Computed values

Crystal & Case & Functional & Remark & Result \\
\hline
outward diffusion of N at the Al-terminated γ-TiAl(110) surface & indices of the four-atom cell, 1.5 N atoms/nm², from its most stable site 2.15 to 5 Å deep to that up to 2.15 Å deep & BEEF-vdW + harmonic transition-state theory on rescaled rev-vdW-DF2 geometries and vibrations & not checked against measurements & log₁₀ rate constant (s⁻¹) at 200 °C -9.6; log₁₀ rate constant (s⁻¹) at 300 °C -5.6; log₁₀ rate constant (s⁻¹) at 400 °C -2.8 \\
outward N diffusion at the RhSi(011) surface (MnP structure, Si termination) & axes b < a < c, the most weakly bound atom of an adsorbed layer of 5.1 N atoms/nm² (4 per cell), with the others left on the surface, from its most stable site up to 2.15 Å deep to that on the surface & rev-vdW-DF2 + harmonic transition-state theory & not checked against measurements; the saddle leads to a state with another adatom moved & log₁₀ rate constant (s⁻¹) at 200 °C 1.3; log₁₀ rate constant (s⁻¹) at 300 °C 3.4; log₁₀ rate constant (s⁻¹) at 400 °C 4.8 \\
outward diffusion of N at the Si-terminated IrSi(011) surface & axes b < a < c, the most weakly bound atom of an adsorbed layer of 5.1 N atoms/nm² (4 per cell), with the others left on the surface, from its most stable site up to 2.15 Å deep to that on the surface & BEEF-vdW + harmonic transition-state theory on rescaled rev-vdW-DF2 geometries and vibrations & not checked against measurements; the layer reconstructs the surface, and other reconstructions may be lower; a whole plane shifted sideways, so it may depend on the slab's size; metastable, as a structure with another adatom moved lies lower; the saddle leads to a state with another adatom moved & log₁₀ rate constant (s⁻¹) at 200 °C -1.4; log₁₀ rate constant (s⁻¹) at 300 °C 1.2; log₁₀ rate constant (s⁻¹) at 400 °C 3.0 \\
O penetration into NiSi(010) (Ni/Si termination) & axes b < a < c, the most weakly bound atom of an adsorbed layer of 5.2 O atoms/nm² (3 per cell), with the others left on the surface, from its most stable site on the surface to that up to 2.15 Å deep & RPBE + harmonic transition-state theory on rescaled rev-vdW-DF2 geometries and vibrations & not checked against measurements; a lower route may have been missed & log₁₀ rate constant (s⁻¹) at 200 °C -11.9; log₁₀ rate constant (s⁻¹) at 300 °C -7.5; log₁₀ rate constant (s⁻¹) at 400 °C -4.5 \\
non-crystalline ZnSnO₃ & reaction Zn-O + NH3 → Zn-NH2 + H-O of one molecule with one Zn-O bond, at one 2.09 Å bond picked as typical, with the attacked Zn bonded to 4 O, and the leaving O to 2 Sn and 1 Zn at angles of 95° and 140° to the bond & transition-state theory on r2SCAN+rVV10 & not checked against measurements; a learned potential made the glass; other bonds change too; may be several orders of magnitude too high; the search is unsure in glasses with a metal; no tunnelling or back reaction & log10 of the rate constant in s⁻¹ from the pre-reaction complex at 25 °C 5.2; log10(r/s⁻¹) for the per-bond rate r at 25 °C and an equilibrium gas pressure of 1 bar -27.2 \\
H outdiffusion at θ-CuAl₂(001) (Al termination) & 1.4 H atoms/nm², from its most stable site up to 2.15 Å deep to that on the surface, no tunneling & r2SCAN+rVV10 + harmonic transition-state theory on rescaled rev-vdW-DF2 geometries and vibrations & not checked against measurements & log₁₀ rate constant (s⁻¹) at 200 °C 8.8; log₁₀ rate constant (s⁻¹) at 300 °C 9.6; log₁₀ rate constant (s⁻¹) at 400 °C 10.2 \\
inward diffusion of O at the Pd(111) surface & the most weakly bound atom of an adsorbed layer of 5.0 O atoms/nm² (3 per cell), with the others left on the surface, from its most stable site up to 2.15 Å deep to that 2.15 to 4.3 Å deep & r2SCAN+rVV10 + harmonic transition-state theory on rescaled rev-vdW-DF2 geometries and vibrations & not checked against measurements & log₁₀ rate constant (s⁻¹) at 200 °C -5.9; log₁₀ rate constant (s⁻¹) at 300 °C -2.6; log₁₀ rate constant (s⁻¹) at 400 °C -0.3 \\
non-crystalline Y₂Si₂O₇ & reaction Si-O + HF → Si-F + H-O of one molecule with one Si-O bond, at one 1.67 Å bond picked as typical, with the attacked Si bonded to 4 O, and the leaving O to 2 Si at an angle of 123° to the bond & transition-state theory on r2SCAN+rVV10 & not checked against measurements; a learned potential made the glass; other bonds change too; may be several orders of magnitude too high; the search is unsure in glasses with a metal; the highest of 2 saddles; the H passes by way of another atom; rough, as the saddle's unstable mode wasn't resolved; a higher saddle may lie on the way; no tunnelling or back reaction & log10 of the rate constant in s⁻¹ from the pre-reaction complex at 25 °C -30.1; log10(r/s⁻¹) for the per-bond rate r at 25 °C and an equilibrium gas pressure of 1 bar -30.1 \\